{"compound": "orthorhombic Pd3NiSi4", "space_group": "Pmc21", "system": "neutral nickel-site vacancy (V_{Ni}), in the nickel-rich limit", "method": "r2SCAN", "formation energy E_f [eV]": 1.85}
{"compound": "orthorhombic ordered Rb0.5K0.5TaTeO6", "space_group": "C2221", "system": "neutral oxygen-site vacancy (V_{O}), in the oxygen-rich limit", "method": "HSE06", "formation energy E_f [eV]": 2.27}
{"compound": "rhombohedral BiSr2I", "space_group": "R-3m", "system": "neutral iodine-site vacancy (V_{I}), in the iodine-rich limit", "method": "r²SCAN+rVV10", "formation energy E_f [eV]": 3.79}
{"compound": "orthorhombic TaO5As", "space_group": "Pnma", "system": "neutral oxygen-site vacancy (V_{O}), in the oxygen-rich limit", "method": "r2SCAN", "formation energy E_f [eV]": 2.36}
{"compound": "monoclinic MoLaN3", "space_group": "C2/c", "system": "neutral nitrogen-site vacancy (V_{N}), in the nitrogen-rich limit", "method": "r2SCAN", "formation energy E_f [eV]": 2.56}
{"compound": "tetragonal Pd5Fe2Tc", "space_group": "I4/mmm", "system": "neutral iron-site vacancy (V_{Fe}), in the iron-rich limit", "method": "r2SCAN", "formation energy E_f [eV]": 1.61}
{"compound": "LuAgTe2", "space_group": "P-421m", "system": "neutral Te vacancy, Te-rich", "method": "r²SCAN+rVV10", "formation energy E_f [eV]": 2.86}
{"compound": "trigonal HfLi2N2", "space_group": "P-3m1", "system": "neutral nitrogen-site vacancy (V_{N}), in the nitrogen-rich limit", "method": "r²SCAN+D4", "formation energy E_f [eV]": 4.95}
{"compound": "monoclinic ordered AgAlTe0.5S1.5", "space_group": "C2", "system": "neutral sulfur-site vacancy (V_{S}), in the sulfur-rich limit", "method": "HSE06", "formation energy E_f [eV]": 3.03}
{"compound": "tetragonal CuAg2PSe4", "space_group": "I-4", "system": "neutral copper-site vacancy (V_{Cu}), in the copper-rich limit", "method": "r2SCAN", "formation energy E_f [eV]": 0.25}
{"compound": "tetragonal AlPt2Hf2Sb", "space_group": "I-42d", "system": "neutral platinum-site vacancy (V_{Pt}), in the platinum-rich limit", "method": "r2SCAN", "formation energy E_f [eV]": 4.18}
{"compound": "monoclinic Hf13Eu4N21", "space_group": "C2/m", "system": "neutral nitrogen-site vacancy (V_{N}), in the nitrogen-rich limit", "method": "PBEsol", "formation energy E_f [eV]": 0.72}
{"compound": "monoclinic Al4Sc6N3", "space_group": "C2/m", "system": "neutral aluminum-site vacancy (V_{Al}), in the aluminum-rich limit", "method": "r2SCAN", "formation energy E_f [eV]": 0.83}
{"compound": "tetragonal SnHgCuAgS4", "space_group": "I-4", "system": "neutral silver-site vacancy (V_{Ag}), in the silver-rich limit", "method": "r2SCAN", "formation energy E_f [eV]": 0.71}
{"compound": "orthorhombic NaBTeO5", "space_group": "Pna21", "system": "neutral oxygen-site vacancy (V_{O}), in the oxygen-rich limit", "method": "r2SCAN", "formation energy E_f [eV]": 1.91}
{"compound": "CuZnTaTe4", "space_group": "I222", "system": "neutral Te vacancy, Te-rich", "method": "r²SCAN+rVV10", "formation energy E_f [eV]": 2.97}
{"compound": "orthorhombic Ba4As2Te", "space_group": "Pnma", "system": "neutral tellurium-site vacancy (V_{Te}), in the tellurium-rich limit", "method": "r²SCAN+rVV10", "formation energy E_f [eV]": 4.69}
{"compound": "monoclinic PdBa2H4", "space_group": "P21/c", "system": "neutral barium-site vacancy (V_{Ba}), in the barium-rich limit", "method": "r²SCAN+rVV10", "formation energy E_f [eV]": 3.48}
{"compound": "monoclinic Ni7Ti9Ge8", "space_group": "Pm", "system": "neutral titanium-site vacancy (V_{Ti}), in the titanium-rich limit", "method": "r2SCAN", "formation energy E_f [eV]": 0.67}
{"compound": "hexagonal Ti4SiN3", "space_group": "P63/mmc", "system": "neutral nitrogen-site vacancy (V_{N}), in the nitrogen-rich limit", "method": "r2SCAN", "formation energy E_f [eV]": 2.99}
{"compound": "TiFeIr2", "space_group": "Fm-3m", "system": "neutral Fe vacancy, Fe-rich", "method": "r2SCAN", "formation energy E_f [eV]": 0.38}
{"compound": "rhombohedral AcKTe2", "space_group": "R-3m", "system": "neutral tellurium-site vacancy (V_{Te}), in the tellurium-rich limit", "method": "r²SCAN+rVV10", "formation energy E_f [eV]": 4.59}
{"compound": "Li2MgHfZrN4", "space_group": "P3m1", "system": "neutral N vacancy, N-rich", "method": "r2SCAN", "formation energy E_f [eV]": 1.97}
{"compound": "triclinic W4Bi11LuTe4O42", "space_group": "P1", "system": "neutral oxygen-site vacancy (V_{O}), in the oxygen-rich limit", "method": "r²SCAN+U", "formation energy E_f [eV]": 1.51}
{"compound": "MgCdSi2P4", "space_group": "I-4", "system": "neutral Cd vacancy, Cd-rich", "method": "r2SCAN", "formation energy E_f [eV]": 3.37}
{"compound": "ferropseudobrookite (ferrous dititanate)", "system": "neutral iron-site vacancy (V_{Fe}), in the iron-rich limit", "method": "r²SCAN+U", "formation energy E_f [eV]": 1.91}
{"compound": "rhombohedral Zr7Ba6CsO21", "space_group": "R-3", "system": "neutral oxygen-site vacancy (V_{O}), in the oxygen-rich limit", "method": "PBEsol", "formation energy E_f [eV]": 0.33}
{"compound": "tetragonal VCaO2", "space_group": "I41/amd", "system": "neutral vanadium-site vacancy (v_{V}), in the vanadium-rich limit", "method": "r²SCAN+U", "formation energy E_f [eV]": 1.09}
{"compound": "monoclinic Th3Cu2S7", "space_group": "P21/c", "system": "neutral sulfur-site vacancy (V_{S}), in the sulfur-rich limit", "method": "r2SCAN", "formation energy E_f [eV]": 3.11}
{"compound": "orthorhombic Zr20Al6N15", "space_group": "Amm2", "system": "neutral aluminum-site vacancy (V_{Al}), in the aluminum-rich limit", "method": "PBEsol", "formation energy E_f [eV]": 0.35}
{"compound": "rhombohedral Ti8ScNi4Mg3O24", "space_group": "R3", "system": "neutral oxygen-site vacancy (V_{O}), in the oxygen-rich limit", "method": "r2SCAN", "formation energy E_f [eV]": 5.74}
{"compound": "orthorhombic NiScP", "space_group": "Pnma", "system": "neutral nickel-site vacancy (V_{Ni}), in the nickel-rich limit", "method": "r2SCAN", "formation energy E_f [eV]": 1.07}